DFT results

LiNbF6 in Fm-3m, cubic was studied in LAK, where its cell volume per atom equals 15 Å³/atom.
Within HISS+SOC, Sc6AlGaN2 in Fm-3m, cubic is found to have a theoretical Eg of 0.0 eV.
Within PBEsol, MgHg2ZnTe4 in Pmm2, orthorhombic (on the lattice of CdHg2ZnTe4) (remark: without LO-TO splitting) is found to have a top zone-centre optical mode of 245 cm⁻¹.
Within HSE06+D3(BJ), In3GaTe2Se2 in Cm is found to have a hole effective mass mh* harmonically averaged over directions of 0.234 mₑ, a G_Hill of 16.89 GPa, a Hill-averaged Young's modulus of 42.44 GPa and a Poisson's ratio (Voigt–Reuss–Hill average) of 0.257.
InAlSb2 in R3m (+0.8% uniaxial strain along [11-20]) was studied in PET-OMAD-S (machine-learned potential), where its lowest optical-branch frequency at the BZ center (negative for an imaginary mode) equals 31.95 cm⁻¹.
Within PET-MAD-S 1.6 (machine-learned potential), GaAlBSb3 in C2221, orthorhombic (remark: without LO-TO splitting) is found to have a top zone-centre optical mode of 520 cm⁻¹.
Within MACE-MPA-0 (machine-learned potential), Cs2NaAsCl6 in Fm-3m, cubic is found to have a largest normal-mode wavenumber at the simulation cell's Brillouin-zone center of 254.3 cm⁻¹.
Within HSE06, Ga2S2Te in I41md, tetragonal is found to have an enthalpy of formation of -0.7 eV atom⁻¹.